DFT results

Q: What does TASK on r2SCAN geometries give for AlN (P63mc) with Ge on 6.25% of the Al sites (3.0×10²¹ cm⁻³) (periodic array of neutral dopants, at the undoped r2SCAN lattice, no spin-orbit coupling) (remark: not checked against measurements; its carriers are neither clearly free nor bound)?
A: The mean energy of the majority-spin Ge p level in the conduction band (above the valence band edge) is 6.69 eV, the bottom of the majority-spin Ge p level in the conduction band (above the valence band edge) is 6.12 eV, the top of the majority-spin Ge p level in the conduction band (above the valence band edge) is 7.25 eV, the filling of the majority-spin Ge p level in the conduction band is 0.0 % and the share on Ge of the majority-spin Ge p level in the conduction band is 31 %.

Task: estimate the optB88-vdW on rev-vdW-DF2 geometries result for an ordered monolayer of the carboxylic acid C13H10O2 (R-COOH → RCOO* + H*, R = biphenyl-4-yl, H* on a surface anion) on bare monoclinic HfO2(001) (2.53 molecules per nm², 2 per cell) (remark: this kind of calculation missed its lab check; such changes were mostly too negative; the surface may rebuild to a lower form; includes a rearrangement of the surface).
Answer: change in work function on coating (the step in the vacuum level, with no band bending) -1.88 eV

Q: What does r²SCAN give for Ru diffusion along the Σ5 (310)[001] symmetric tilt grain boundary in fcc Rh (remark: this method missed its lab check)?
A: The energy of the substitutional Ru above the most stable state of Ru there is 0.00 eV, the energy of the pair of substitutional Ru and a vacancy on Rh sites above the most stable state of Ru there is 1.42 eV and the energy of the Ru interstitial or interstitialcy above the most stable state of Ru there is 1.14 eV.

Q: What does RPBE on rescaled r2SCAN geometries give for a freestanding 0.58-nm-diameter nanowire oriented along the [001] direction of Ru₂Si (space group Pnma, no. 62) (modeled as a periodic Ru₁₀Si₅ cell of 15 atoms) (remark: partly reconstructed from the ideal cut; functionals differ widely on its moments)?
A: The density of states at the Fermi level is 0.833 states/(eV atom).

Task: estimate the finite-field PBEsol result for those unreacted O-H bonds that were held in place (3 per cell) around the step O-H* + HfI4 → O-HfI3* + HI on (101) surface of α-cristobalite SiO₂ with 4.9 Q³ silanols/nm² (computational cell 1.6 nm² in area) (remark: not checked against measurements; each bond is taken as a local mode).
Answer: summed infrared intensity of their stretches (before the step, field normal to the surface) 23 km/mol

Q: What does r2SCAN+rVV10 give for the band of the Zn-C stretch of CH2 bonded to C and Zn (one mode per cell) at the reacting site after the step ZnEt2 → ZnEt* + Et* on bare Mo(110) (1.1 nm² cell) (remark: not checked against measurements; the product may have lower forms)?
A: The infrared intensity (per cell, field normal to the surface) is 6.4 km/mol.

Task: estimate the ωB97M-V//ωB97X-D3(BJ) result for the gas-phase dissociation PCl2(NiPr2) → PCl(NiPr2) + Cl (remark: not checked against measurements).
Answer: bond dissociation energy at 0 K 3.58 eV

Task: estimate the rev-vdW-DF2 result for the band of the symmetric W-F stretch of F bonded to two W (mixed with the W-F stretch of F bonded to Mo and W; one mode per cell) at the reacting site after the step MoF6 → MoF5* + F* on clean W(110) surface (computational cell 1.1 nm² in area) (remark: such values missed their lab check in r2SCAN+rVV10; the product may have lower forms).
Answer: harmonic wavenumber 432 cm-1

Task: estimate the HSE06 on r2SCAN geometries result for an O atom (bonded to 3 In; 3.88 Å from the defect) at interstitial H (charge -1; as a hydroxyl; nearest metals In at 2.6 Å, In at 2.6 Å, In at 2.7 Å, In at 2.8 Å and In at 3.1 Å) in In-Ga-Zn oxide (amorphous, 10:1:1 metal atomic ratio) (remark: such values missed their lab check; a learned potential made the glass; it may ionize in a larger cell; metals trap two of the electrons, and in HSE06 such forms are almost never as stable as charge +1).
Answer: quadrupole coupling C_Q of ¹⁷O 5.04 MHz

Q: What does rev-vdW-DF2 with spin-orbit coupling give for few-layer MoS₂ (N = 6) with AbA BcB CaC BcB CaC AbA stacking (stacking notation starts at the bottom, capitals mark anions) (remark: not checked against measurements)?
A: The share of the conduction band minimum on layer 5 from the bottom is 10 % and the share of the conduction band minimum on layer 6 from the bottom is 2 %.

Q: What does rev-vdW-DF2 give for an ordered monolayer of the alkyne C6H10 (R-C≡CH → RCC* + ½ H2, R = butyl) on bare Pt(111) surface (areal density 3.75 nm⁻², 1-molecule supercell) (remark: not checked against measurements)?
A: The reaction energy per molecule (from the uncoated surface and the gas, negative if favourable) is -1.54 eV, the reaction energy per area (from the uncoated surface and the gas, negative if favourable) is -5.8 eV/nm² and the work function of the uncoated surface is 5.99 eV.

Task: estimate the GGA-PBEsol result for a 6-atom Mg cluster on monolayer 1T-HfS2 (lowest form found, unreacted with the surface) (remark: the same calculation in r2SCAN+rVV10 missed its lab check).
Answer: binding energy per atom against isolated adatoms (positive if bound) -0.26 eV, energy to detach one atom as an isolated adatom -0.44 eV, energy per atom relative to the bulk metal 0.23 eV, binding energy per atom against free atoms (positive if bound) 1.49 eV, energy to split into adsorbed clusters of 4 and 2 atoms 0.14 eV and energy to split into adsorbed clusters of 3 and 3 atoms -0.18 eV

Task: estimate the RPBE//r2SCAN+rVV10 result for the etch step (*C)2(*CH)CH + NF2(g) → (*C)2(*CH)C• + NHF2(g) (NF2• taking H) on dimer-reconstructed diamond(100)-(2×1) capped with one H per dimer atom (simulation box with 1.01 nm² in-plane area) (remark: r2SCAN+rVV10 missed its lab check on barriers; semilocal DFT tends to lower or remove radicals' barriers).
Answer: activation barrier (from the adsorbed state) 1.10 eV, transition-state energy (relative to the separated reactants) 1.17 eV and overall barrier (largest rise from any state to a later one, desorption included) 1.26 eV

Task: estimate the HSE result for the N–P complex (N_O–P_Si) in zircon (ZrSiO₄) (charge +1, spin 1/2, about Cs symmetry, nucleus: O with 1 Si at 1.63 Å and 2 Zr at 2.12 to 2.32 Å, 2.82 Å from the atom with the most spin, mean of 2 alike).
Answer: isotropic ¹⁷O hyperfine coupling a -7.07 MHz, axial ¹⁷O hyperfine coupling b (A∥ = a + 2b) -4.04 MHz, net spin on the atom (in its Voronoi cell) 0.022 electrons, net s spin on the atom (in its PAW sphere) 0.001 electrons and net p spin on the atom (in its PAW sphere) 0.019 electrons

Task: estimate the HSE result for the Pt–Se complex (Pt_Si–Se_Si) in Si-I (charge 0, spin 1, about C3v symmetry, nucleus: Si with 4 Si at 2.36 Å, 5.94 Å from the atom with the most spin, mean of 6 alike) (remark: the ground state is unsure; sensitive to the k-mesh; rough, as it's sensitive to the k-mesh; the isotropic part lacks core polarization).
Answer: principal ²⁹Si hyperfine value (smallest in size) -16.4 MHz, principal ²⁹Si hyperfine value (middle in size) -16.8 MHz and principal ²⁹Si hyperfine value (largest in size) -23.1 MHz

Task: estimate the r2SCAN ΔSCF on HSE06 geometries result for a Ge atom (bonded to 3 Si at 2.42 to 2.59 Å and 1 Ge at 2.43 Å; 3.6 Å from the defect's centre; 6.5 Å into the Si0.75Ge0.25 from the other interface) at a Si vacancy (charge -1; spin moment 1 μB; 8.9 Å into the Si0.75Ge0.25 from the interface) in a stack of SiO2 on Si0.75Ge0.25(001) strained to Si (remark: atoms' shifts narrowly missed their lab check; one small model of the interface; the alloy is an ordered stand-in; the mean of any spin-split line).
Answer: core-level Ge 2p binding-energy shift (relative to the mean line inside the Si0.75Ge0.25 without the defect) -0.50 eV